First-principles data

Within r2SCAN meta-GGA, a Ga atom (neighbours O at 1.85, 1.88, 2.02 and 2.09 Å; H at 1.68 Å; nearest metal Zn at 3.13 Å; 1.68 Å from the defect) at an O vacancy holding one H (charge -1; as H on metal; the missing O was bonded to 1 In, 1 Ga and 1 Zn; nearest metals Zn at 1.5 Å, Ga at 1.9 Å, In at 2.2 Å, Zn at 2.7 Å and In at 3.1 Å) in a-InGaZnO$_{4}$ at a low density of 5.24 g/cm³ (remark: not checked against measurements; a learned potential made the glass; metals trap two of the electrons, and in HSE06 such forms are almost never as stable as charge +1; without the cell's charged background, about 0.2 eV higher per unit of positive charge; with the core hole its sign may differ) is found to have an initial-state Ga 1s binding-energy shift (relative to its element's mean in the defect-free film) of 0.14 eV and an initial-state Ga 1s binding-energy shift (relative to the same atom without the defect) of -0.08 eV.